When Al16Zn8Li16Se39 [No. 1] is calculated with r²SCAN+rVV10, the E_form is -1.12 eV atom⁻¹. We ran r²SCAN+rVV10 on Bi8Ag7As9 [No. 11] and found that its E_form is 0.01 eV atom⁻¹.